First-principles data

1. amorphous phase of In-Ga-Zn-O with 2:1:3 cation stoichiometry, In atom (neighbours O at 2.07, 2.12, 2.24, 2.25, 2.28 and 2.34 Å; nearest metal Zn at 3.00 Å; 3.44 Å from the defect) at interstitial H (charge 0; as H on metal; nearest metals Zn at 1.7 Å, Zn at 1.7 Å, Zn at 2.6 Å, Zn at 2.8 Å and Zn at 3.1 Å): HSE06 on r²SCAN geometries (remark: a learned potential made the glass; this form is never the stable one in HSE06) net s spin on the atom (in its PAW sphere) -0.001 electrons, net p spin on the atom (in its PAW sphere) -0.001 electrons, net d spin on the atom (in its PAW sphere) 0.000 electrons
2. amorphous InGaO_x (In/Ga = 1/5), In atom (neighbours O at 2.08, 2.08, 2.09, 2.17 and 2.19 Å; nearest metal Ga at 3.23 Å; 5.86 Å from the defect) at an O vacancy holding one H (charge 0; as H on metal; the missing O was bonded to 1 In and 2 Ga; nearest metals Ga at 1.8 Å, In at 2.1 Å, Ga at 2.7 Å, Ga at 3.5 Å and Ga at 3.6 Å): DFT-r2SCAN (remark: a learned potential made the glass; it may ionize in a larger cell; this form is never the stable one in HSE06) net s spin on the atom (in its PAW sphere) 0.007 electrons, net p spin on the atom (in its PAW sphere) 0.001 electrons, net d spin on the atom (in its PAW sphere) 0.000 electrons
3. amorphous GaZnO_x (Ga/Zn = 1/5), Zn atom (neighbours O at 1.83, 1.93 and 2.02 Å; nearest metal Zn at 2.80 Å; 3.68 Å from the defect) at an O vacancy holding one H (charge 0; as H on metal; the missing O was bonded to 4 Zn; nearest metals Zn at 1.7 Å, Zn at 2.1 Å, Zn at 2.2 Å, Zn at 2.7 Å and Ga at 3.2 Å): HSE06 on r²SCAN geometries (remark: a learned potential made the glass; it may ionize in a larger cell; this form is never the stable one in HSE06) net s spin on the atom (in its PAW sphere) 0.006 electrons, net p spin on the atom (in its PAW sphere) 0.003 electrons, net d spin on the atom (in its PAW sphere) 0.000 electrons
4. amorphous phase of In-Ga-Zn-O with 5:1:3 cation stoichiometry, O atom (neighbours Zn at 1.95 Å (which has 4 O), Zn at 1.96 Å (4 O), Zn at 2.04 Å (5 O), In at 2.32 Å (5 O); 3.3 Å from the defect) at an O vacancy (charge +1; the missing O was bonded to 2 In, 1 Ga and 1 Zn; nearest metals In at 2.1 Å, Zn at 2.3 Å, In at 2.6 Å, In at 3.2 Å and Ga at 3.2 Å): LAK on r²SCAN geometries (remark: a learned potential made the glass; it may ionize in a larger cell; this form is never the stable one in HSE06) net s spin on the atom (in its PAW sphere) 0.008 electrons, net p spin on the atom (in its PAW sphere) 0.068 electrons
5. amorphous In-Ga-Zn oxide (In:Ga:Zn = 10:1:1), In atom (neighbours O at 1.97, 2.09, 2.10, 2.23 and 2.33 Å; nearest metal In at 3.13 Å; 2.97 Å from the defect) at interstitial H (charge 0; as H on metal; nearest metals Zn at 1.8 Å, In at 2.4 Å, Ga at 2.7 Å, In at 3.0 Å and Ga at 3.1 Å): DFT-r2SCAN (remark: a learned potential made the glass; this form is never the stable one in HSE06) net s spin on the atom (in its PAW sphere) -0.001 electrons, net p spin on the atom (in its PAW sphere) -0.002 electrons, net d spin on the atom (in its PAW sphere) 0.000 electrons
6. reduced-density amorphous InGaZnO4 (ρ = 5.24 g cm⁻³), In atom (neighbours O at 2.07, 2.15, 2.21, 2.22, 2.24 and 2.27 Å; nearest metal Ga at 3.04 Å; 3.03 Å from the defect) at interstitial H (charge 0; as H on metal; nearest metals Zn at 1.7 Å, Zn at 1.8 Å, In at 3.0 Å, Zn at 3.1 Å and Ga at 3.5 Å): HSE06 on r²SCAN geometries (remark: a learned potential made the glass; the structure isn't a minimum in HSE06; this form is never the stable one in HSE06) net s spin on the atom (in its PAW sphere) -0.001 electrons, net p spin on the atom (in its PAW sphere) -0.001 electrons, net d spin on the atom (in its PAW sphere) 0.000 electrons
7. amorphous In-Ga-Zn oxide (In:Ga:Zn = 1:1:4), O atom (neighbours Ga at 1.87 Å (which has 4 O), Zn at 1.89 Å (4 O), Zn at 1.96 Å (3 O); 2.84 Å from the defect) at an O vacancy (charge +1; the missing O was bonded to 1 In and 2 Zn; nearest metals Zn at 1.8 Å, In at 1.9 Å, Zn at 1.9 Å, Zn at 2.9 Å and In at 3.0 Å): LAK on r²SCAN geometries (remark: a learned potential made the glass; this form is never the stable one in HSE06) net s spin on the atom (in its PAW sphere) 0.003 electrons, net p spin on the atom (in its PAW sphere) 0.061 electrons
8. a-Ga2O3, O atom (neighbours Ga at 1.86 Å (which has 4 O), Ga at 1.95 Å (5 O), Ga at 2.15 Å (5 O); 2.62 Å from the defect) at an O vacancy holding one H (charge 0; as H on metal; the missing O was bonded to 3 Ga; nearest metals Ga at 1.2 Å, Ga at 1.8 Å, Ga at 2.5 Å, Ga at 3.1 Å and Ga at 3.2 Å): LAK on r²SCAN geometries (remark: a learned potential made the glass; this form is never the stable one in HSE06) net s spin on the atom (in its PAW sphere) 0.006 electrons, net p spin on the atom (in its PAW sphere) 0.073 electrons
9. amorphous phase of In-Ga-Zn-O with 1:3:2 cation stoichiometry, O atom (neighbours Ga at 1.84 Å (which has 4 O), Ga at 1.87 Å (3 O), Zn at 2.00 Å (4 O); 2.95 Å from the defect) at an O vacancy (charge +1; the missing O was bonded to 2 Ga and 2 Zn; nearest metals Zn at 1.4 Å, Ga at 1.8 Å, Zn at 2.3 Å, Ga at 2.3 Å and Ga at 3.4 Å): DFT-r2SCAN (remark: a learned potential made the glass; this form is never the stable one in HSE06) net s spin on the atom (in its PAW sphere) 0.005 electrons, net p spin on the atom (in its PAW sphere) 0.051 electrons
10. amorphous InGaO_x (In/Ga = 1/1), O atom (neighbours Ga at 1.87 Å (which has 4 O), Ga at 1.92 Å (4 O), In at 2.32 Å (6 O); 1.72 Å from the defect) at an O vacancy (charge +1; the missing O was bonded to 3 Ga; nearest metals Ga at 1.8 Å, Ga at 2.0 Å, Ga at 2.5 Å, In at 3.4 Å and Ga at 3.9 Å): HSE06 on r²SCAN geometries (remark: a learned potential made the glass; it may ionize in a larger cell; this form is never the stable one in HSE06) net s spin on the atom (in its PAW sphere) 0.011 electrons, net p spin on the atom (in its PAW sphere) 0.038 electrons
11. amorphous phase of In-Ga-Zn-O with 1:3:6 cation stoichiometry, O atom (neighbours Ga at 1.94 Å (which has 3 O), Zn at 2.00 Å (4 O), Zn at 2.01 Å (4 O), In at 2.25 Å (6 O); 2.6 Å from the defect) at an O vacancy (charge +1; the missing O was bonded to 1 Ga and 3 Zn; nearest metals Ga at 1.7 Å, Zn at 2.1 Å, Zn at 2.4 Å, Zn at 2.7 Å and Zn at 3.3 Å): HSE06 on r²SCAN geometries (remark: a learned potential made the glass; this form is never the stable one in HSE06) net s spin on the atom (in its PAW sphere) 0.014 electrons, net p spin on the atom (in its PAW sphere) 0.067 electrons
12. amorphous In-Ga-Zn oxide (In:Ga:Zn = 4:1:1), In atom (neighbours O at 2.14, 2.18, 2.19, 2.22, 2.24 and 2.38 Å; nearest metal Zn at 3.00 Å; 4.98 Å from the defect) at an O vacancy (charge +1; the missing O was bonded to 2 In and 1 Ga; nearest metals In at 1.5 Å, Ga at 2.6 Å, In at 2.7 Å, Zn at 3.2 Å and In at 4.7 Å): HSE06 on r²SCAN geometries (remark: a learned potential made the glass; this form is never the stable one in HSE06) net s spin on the atom (in its PAW sphere) 0.002 electrons, net p spin on the atom (in its PAW sphere) 0.002 electrons, net d spin on the atom (in its PAW sphere) 0.001 electrons
13. amorphous InZnO_x (In/Zn = 2/1), In atom (neighbours O at 2.07, 2.08, 2.11, 2.27 and 2.35 Å; nearest metal In at 2.94 Å; 2.29 Å from the defect) at an O vacancy (charge +1; the missing O was bonded to 4 In; nearest metals In at 2.0 Å, In at 2.3 Å, In at 2.4 Å, In at 2.8 Å and Zn at 3.7 Å): DFT-r2SCAN (remark: a learned potential made the glass; the structure isn't a minimum in HSE06; it may ionize in a larger cell; this form is never the stable one in HSE06) net s spin on the atom (in its PAW sphere) 0.002 electrons, net p spin on the atom (in its PAW sphere) 0.002 electrons, net d spin on the atom (in its PAW sphere) 0.004 electrons
14. amorphous phase of In-Ga-Zn-O with 3:2:1 cation stoichiometry, Zn atom (neighbours O at 1.93, 1.96 and 2.05 Å; nearest metal Ga at 2.48 Å; 2.25 Å from the defect) at an O vacancy (charge +1; the missing O was bonded to 1 In, 1 Ga and 2 Zn; nearest metals Ga at 1.9 Å, Zn at 2.2 Å, Zn at 2.2 Å, In at 2.4 Å and In at 3.5 Å): DFT-r2SCAN (remark: a learned potential made the glass; it may ionize in a larger cell; this form is never the stable one in HSE06) net s spin on the atom (in its PAW sphere) 0.069 electrons, net p spin on the atom (in its PAW sphere) 0.068 electrons, net d spin on the atom (in its PAW sphere) 0.010 electrons
15. amorphous In-Ga-Zn oxide (In:Ga:Zn = 1:1:2), Zn atom (neighbours O at 1.89, 1.95 and 1.96 Å; nearest metal Ga at 2.77 Å; 1.9 Å from the defect) at an O vacancy (charge +1; the missing O was bonded to 1 In, 1 Ga and 2 Zn; nearest metals Ga at 1.9 Å, Zn at 1.9 Å, In at 2.1 Å, Zn at 2.4 Å and In at 3.3 Å): HSE06 on r²SCAN geometries (remark: a learned potential made the glass; it may ionize in a larger cell; this form is never the stable one in HSE06) net s spin on the atom (in its PAW sphere) 0.012 electrons, net p spin on the atom (in its PAW sphere) 0.024 electrons, net d spin on the atom (in its PAW sphere) 0.016 electrons
16. amorphous Ga-Zn oxide (Ga:Zn = 5:1), Zn atom (neighbours O at 1.91, 2.00 and 2.08 Å; nearest metal Ga at 2.77 Å; 3.38 Å from the defect) at an O vacancy holding one H (charge 0; as H on metal; the missing O was bonded to 3 Ga; nearest metals Ga at 1.8 Å, Ga at 1.9 Å, Ga at 2.8 Å, Ga at 2.9 Å and Zn at 3.4 Å): LAK on r²SCAN geometries (remark: a learned potential made the glass; the structure isn't a minimum in HSE06; this form is never the stable one in HSE06) net s spin on the atom (in its PAW sphere) 0.062 electrons, net p spin on the atom (in its PAW sphere) 0.053 electrons, net d spin on the atom (in its PAW sphere) 0.005 electrons